Calculated properties

TiMoRu₃Co₃ (space group Pm)
functional: PBE
ΔE_f: -0.13 eV/atom

Hf₂ZrTiO₈ (space group Cmmm)
functional: PBEsol
ΔE_f: -3.46 eV/atom